Simulation summary

compound & space group & system & method & result \\
\hline
(110) TaNbW2 surface & Fm-3m & 4.5 Å film & PBEsol+DMFT & largest paramagnetic-state d-shell local moment at long times 0.094 μB; max. instantaneous d moment 1.718 μB; mass enhancement factor 1.026 \\
VCoPtPd & I-4m2 & - & PBEsol+DMFT & largest paramagnetic-state d-shell local moment at long times 0.709 μB; max. instantaneous d moment 1.981 μB \\
delafossite PdCoO2 & R-3m & Rh substituting for Pd, 14.3% Rh & PBEsol+DMFT & largest paramagnetic-state d-shell local moment at long times 0.287 μB; max. instantaneous d moment 1.374 μB \\
TiPd2Sn & I4/mmm & - & PBEsol+DMFT & largest paramagnetic-state d-shell local moment at long times 0.220 μB; max. instantaneous d moment 1.635 μB; mass enhancement factor 1.222 \\
Rh2P2SeS & P2_1 & - & PBEsol+DMFT & largest paramagnetic-state d-shell local moment at long times 0.042 μB; max. instantaneous d moment 1.177 μB \\
cesium tetrachloromanganate(II) & C2/m & Bi_{Mn} defect, 1 in 4 & PBEsol+DMFT & largest paramagnetic-state d-shell local moment at long times 4.876 μB; max. instantaneous d moment 4.888 μB \\
Mg2PbMnO6 & R3 & neutral Vac_{O} defect (site 2 of 2), 40-atom cell & PBEsol+DMFT & largest paramagnetic-state d-shell local moment at long times 2.971 μB; max. instantaneous d moment 3.178 μB \\
(100) Ba2VS4 surface & I4/mmm & 11.5 Å film & PBEsol+DMFT & largest paramagnetic-state d-shell local moment at long times 1.619 μB; max. instantaneous d moment 2.233 μB; mass enhancement factor 2.146 \\
FeCo3Ga2 & P4/mmm & - & PBEsol+DMFT & largest paramagnetic-state d-shell local moment at long times 2.525 μB; max. instantaneous d moment 2.748 μB \\
CoNi2Sb & P4/mmm & - & PBEsol+DMFT & largest paramagnetic-state d-shell local moment at long times 0.316 μB; max. instantaneous d moment 1.431 μB \\
(10-10) Mn2Rh3Sb surface & P-3m1 & 15.0 Å film & PBEsol+DMFT & largest paramagnetic-state d-shell local moment at long times 4.202 μB; max. instantaneous d moment 4.269 μB \\
B2 MnPd & Pm-3m & Si_{Pd} defect, 1 in 16 & PBEsol+DMFT & largest paramagnetic-state d-shell local moment at long times 3.970 μB; max. instantaneous d moment 4.048 μB \\